PBEsol on r2SCAN+rVV10 geometries gives anatase TiO2 with 1 Y for Ti and 1 F for O in 16 formula units (lowest arrangement found, stress-free, space group Pm, the ideal anatase cell's axes a ≤ b) (remark: this method missed its lab check) an optical permittivity along a of 6.30, an optical permittivity along b of 6.49 and an optical permittivity along c of 5.94.

DFT-PBEsol gives a (001) superlattice of rutile TiO2 and ZrO2 (1 and 3 cation planes in turn, stress-free, space group Cmmm, the ideal rutile cell's axes a ≤ b) (remark: the same calculation in PBEsol on the r2SCAN+rVV10 structure missed its lab check) an optical permittivity along a of 5.49, an optical permittivity along b of 5.49 and an optical permittivity along c of 6.21.

DFT (LDA) predicts that the perovskite modification of CaTiO3 (commensurate (001) film on SrVO3, space group P21/m, indexed on the pseudocubic cell with a ≤ b) (remark: the same calculation in PBEsol on the r2SCAN+rVV10 structure missed its lab check) has an optical permittivity along a of 6.31, an optical permittivity along b of 6.30 and an optical permittivity along c of 6.31.

PBEsol on r2SCAN+rVV10 geometries gives perovskite-type SrHfO3 in which magnesium replaces 1 of the strontium atoms in 8 formula units (stress-free, space group Pm, pseudocubic axes a ≤ b ≤ c) (remark: this method missed its lab check) an optical permittivity along a of 4.42, an optical permittivity along b of 4.37 and an optical permittivity along c of 4.38.

PBEsol on r2SCAN+rVV10 geometries gives rutile TiO2 with 1 La for Ti and 1 interstitial H in 8 formula units (lowest arrangement found, stress-free, space group P1, the ideal rutile cell's axes a ≤ b) (remark: this method missed its lab check; the rutile cell is partly reconstructed) an optical permittivity along a of 5.51, an optical permittivity along b of 5.65 and an optical permittivity along c of 6.50.

PBEsol on r2SCAN+rVV10 geometries gives rutile TiO2 with 6 Ge for Ti in 8 formula units (one quasi-random cell, stress-free, space group Imm2, the ideal rutile cell's axes a ≤ b) (remark: this method missed its lab check) an optical permittivity along a of 5.02, an optical permittivity along b of 5.02 and an optical permittivity along c of 5.58.

DFT-PBEsol predicts that a (100) superlattice of rutile TiO2 and GeO2 (3 and 1 cation planes in turn, stress-free, space group P2/m, the ideal rutile cell's axes) (remark: the same calculation in PBEsol on the r2SCAN+rVV10 structure missed its lab check) has an optical permittivity along a of 6.31, an optical permittivity along b of 6.35 and an optical permittivity along c of 7.85.

DFT (LDA) predicts that rutile-phase TiO2 with 1 substitutional Sn on the Ti sublattice per 8-formula-unit supercell ((001) film, 0% biaxial strain, space group C2/m, ideal rutile axes with a ≤ b) (remark: the same calculation in PBEsol on the r2SCAN+rVV10 structure missed its lab check) has an optical permittivity along a of 6.89, an optical permittivity along b of 6.89 and an optical permittivity along c of 8.12.

DFT (LDA) gives the perovskite modification of SrTiO3 ((110) film at -2% biaxial strain, space group Imma, pseudocubic axes a ≤ b) (remark: the same calculation in PBEsol on the r2SCAN+rVV10 structure missed its lab check) an optical permittivity along a of 6.38, an optical permittivity along b of 6.38 and an optical permittivity along c of 6.33.

DFT (LDA) gives Ruddlesden-Popper Sr3Ti2O7 with 2 Al for Ti and 1 O vacancy in 2 formula units (lowest arrangement found, stress-free, space group Cmmm, the ideal Ruddlesden-Popper cell's axes a ≤ b) (remark: the same calculation in PBEsol on the r2SCAN+rVV10 structure missed its lab check) an optical permittivity along a of 4.42, an optical permittivity along b of 4.42 and an optical permittivity along c of 4.54.

PBEsol on r2SCAN+rVV10 geometries predicts that perovskite BaTiO3 with 2 Ga substituting for Ti and 1 O vacancy per 8 formula units (minimum-energy configuration among those sampled, fully optimized, P4mm symmetry, a ≤ b ≤ c in pseudocubic notation) (remark: this method missed its lab check) has an optical permittivity along a of 5.86, an optical permittivity along b of 5.86 and an optical permittivity along c of 5.23.

DFT-PBEsol predicts that perovskite SrZrO3 ((001) film at 0% biaxial strain, space group Pnma, pseudocubic axes a ≤ b) (remark: the same calculation in PBEsol on the r2SCAN+rVV10 structure missed its lab check) has an optical permittivity along a of 4.68, an optical permittivity along b of 4.65 and an optical permittivity along c of 4.68.

DFT (LDA) gives rutile-phase TiO2 with 1 substitutional Si on the Ti sublattice per 8-formula-unit supercell ((001) layer, +2% equibiaxial strain, C2 space group, rutile aristotype axes a ≤ b) (remark: the same calculation in PBEsol on the r2SCAN+rVV10 structure missed its lab check) an optical permittivity along a of 6.49, an optical permittivity along b of 6.49 and an optical permittivity along c of 8.05.

DFT-PBEsol gives TiO2 (rutile) ((111) layer, +1% equibiaxial strain, C2 space group, rutile aristotype axes a ≤ b) (remark: the same calculation in PBEsol on the r2SCAN+rVV10 structure missed its lab check) an optical permittivity along a of 7.07, an optical permittivity along b of 7.07 and an optical permittivity along c of 8.71.

PBEsol on r2SCAN+rVV10 geometries gives anatase TiO2 with 1 N for O and 1 F for O in 8 formula units (lowest arrangement found, stress-free, space group Cmm2, the ideal anatase cell's axes a ≤ b) (remark: this method missed its lab check) an optical permittivity along a of 6.78, an optical permittivity along b of 6.86 and an optical permittivity along c of 6.31.

DFT (LDA) predicts that rutile TiO2 with 2 Al for Ti and 1 O vacancy in 16 formula units (lowest arrangement found, (110) film clamped to the lattice of MoO2, space group P1, the ideal rutile cell's axes a ≤ b) (remark: the same calculation in PBEsol on the r2SCAN+rVV10 structure missed its lab check; the rutile cell can't hold a distortion that may lower it; for one orientation of the dopants) has an optical permittivity along a of 5.85, an optical permittivity along b of 5.85 and an optical permittivity along c of 7.46.

DFT (LDA) gives perovskite SrTiO3 with 2 Sc for Ti and 1 O vacancy in 8 formula units (lowest arrangement found, stress-free, space group Pm, pseudocubic axes a ≤ b ≤ c) (remark: the same calculation in PBEsol on the r2SCAN+rVV10 structure missed its lab check; its symmetry isn't settled) an optical permittivity along a of 5.47, an optical permittivity along b of 5.57 and an optical permittivity along c of 5.22.

DFT-PBEsol predicts that anatase TiO2 co-doped with 2 Al substituting for Ti and 2 interstitial Li per 8 formula units (lowest-energy arrangement identified, zero stress, space group P-4m2, ideal anatase cell setting with a ≤ b) (remark: the same calculation in PBEsol on the r2SCAN+rVV10 structure missed its lab check) has an optical permittivity along a of 6.08, an optical permittivity along b of 6.08 and an optical permittivity along c of 5.22.

DFT-PBEsol predicts that rutile-phase TiO2 containing 1 Ba in place of Ti and 1 vacant O site per 16 formula units (stress-free P1 cell, most stable atomic arrangement found, axes from the ideal rutile unit cell (a ≤ b)) (remark: the same calculation in PBEsol on the r2SCAN+rVV10 structure missed its lab check; the rutile cell is partly reconstructed; the rutile cell can't hold a distortion that may lower it) has an optical permittivity along a of 6.25, an optical permittivity along b of 6.37 and an optical permittivity along c of 7.19.

DFT (LDA) gives Sc-substituted rutile TiO2 with interstitial lithium (8-f.u. supercell, 1 Sc_Ti, 1 Li_i) (most stable configuration found, fully relaxed, P-1 symmetry, ideal rutile axes, a ≤ b) (remark: the same calculation in PBEsol on the r2SCAN+rVV10 structure missed its lab check) an optical permittivity along a of 6.43, an optical permittivity along b of 6.67 and an optical permittivity along c of 7.72.

DFT (LDA) gives Be-substituted rocksalt MgO (4 Be_Mg per 16-f.u. cell) (one quasi-random cell, (111) film clamped to the lattice of NbN, space group P1, pseudocubic axes a ≤ b ≤ c) (remark: the same calculation in PBEsol on the r2SCAN+rVV10 structure missed its lab check; the rock-salt cell is probably only metastable; the rock-salt cell is far from its ideal form; for one orientation of the dopants) an optical permittivity along a of 2.98, an optical permittivity along b of 3.00 and an optical permittivity along c of 3.08.

DFT (LDA) gives rutile-phase TiO2 with 4 substitutional Sn on the Ti sublattice per 8-formula-unit supercell (one SQS supercell relaxed to zero stress, Cm symmetry, parent rutile axes, a ≤ b) (remark: the same calculation in PBEsol on the r2SCAN+rVV10 structure missed its lab check) an optical permittivity along a of 5.49, an optical permittivity along b of 5.49 and an optical permittivity along c of 6.40.

PBEsol on r2SCAN+rVV10 geometries gives rutile TiO2 with 2 Gd for Ti and 1 O vacancy in 12 formula units (lowest arrangement found, stress-free, space group P1, the ideal rutile cell's axes a ≤ b) (remark: this method missed its lab check; the rutile cell is partly reconstructed; the rutile cell can't hold a distortion that may lower it) an optical permittivity along a of 5.89, an optical permittivity along b of 5.87 and an optical permittivity along c of 6.54.

DFT-PBEsol predicts that a (101) superlattice of rutile TiO2 and ZrO2 (1 and 1 cation planes in turn, stress-free, space group Pc, the ideal rutile cell's axes) (remark: the same calculation in PBEsol on the r2SCAN+rVV10 structure missed its lab check) has an optical permittivity along a of 5.65, an optical permittivity along b of 5.83 and an optical permittivity along c of 6.59.